DFT results

RbLiH₂I₄ [I222, No. 23] / r2SCAN / theoretical band gap 4.25 eV
AlInN₂ [P4̄m2, No. 115] / r2SCAN+D3(BJ) / volume 12.7 Å³/atom
Rb₂ClBr [P4/mmm, No. 123] / r2SCANh / theoretical smallest direct gap 5.783 eV
Sr5Se4Te [Immm], +3.6% uniaxial strain along [001], other dimensions held / r2SCAN / mean distance to the nearest neighbour 3.180 Å / shortest distance from Te to its first shell of neighbours 3.189 Å / longest distance from Te to its first shell of neighbours 3.355 Å
Zr₂MoPd [P4/mmm, No. 123], with the lattice vectors of Ta₂MoPd / HSE06 / lowest optical phonon at the zone centre (negative if imaginary) 93.02 cm⁻¹
CaMgLuWO₆ [Cm, No. 8], with the lattice vectors of CaMgScWO₆ / HSE06 / density of states within about 0.2 eV of the Fermi level 0.224 states/eV per atom
Heusler HfRu₂Sn [Fm3̄m, No. 225] / SOGGA11 / volume 16.8 Å³/atom
Ga₄AlPSb₄ [R3m, No. 160] / r2SCAN / formation energy -0.24 eV/atom
FrSrF3 [Pm-3m] / PBEsol / theoretical band gap 5.97 eV
Zr₅VC₂N₄ [P6̄m2, No. 187] / PET-OMAD-S (machine-learned potential) / shear modulus (Hill average) 130.2 GPa / Young's modulus (Hill average) 329.4 GPa / elastic constant C11 429.7 GPa / elastic constant C12 142.4 GPa / elastic constant C13 116.5 GPa / elastic constant C33 490.9 GPa
SrCu₂O₂ [I4₁/amd, No. 141], -2% [001] uniaxial strain / PBEsol / volume 14.4 Å³/atom
rubidium dibromoiodide (RbIBr₂) [R3̄m, No. 166] / PET-OMAD-S+D3(BJ) (machine-learned potential) / shear modulus (Hill average) 4.96 GPa / Young's modulus (Hill average) 13.44 GPa / elastic constant C11 24.73 GPa / elastic constant C12 13.09 GPa / elastic constant C13 7.34 GPa / elastic constant C33 35.68 GPa
Ba2ScO3F [P4/nmm] / HSE06 / lowest optical phonon at the zone centre (negative if imaginary) 46.74 cm⁻¹
CsLi₂Sb [Fm3̄m, No. 225] / AK13 / mean electronic relative permittivity 7.168 / long-wavelength refractive index (mean over directions) 2.677 / birefringence (extraordinary less ordinary index) 0.000
ZrNbMoRu [F4̄3m, No. 216] / r2SCAN / density of states within about 0.2 eV of the Fermi level 0.791 states/eV per atom / mean Fermi velocity 4.239 10⁵ m/s / Drude plasma energy (mean over directions) 5.793 eV / resistivity times mean free path, ρλ (mean over directions) 7.625 10⁻¹⁶ Ω m²
InBN₂ [P4̄m2, No. 115] / LDA+SOC / theoretical band gap 0.82 eV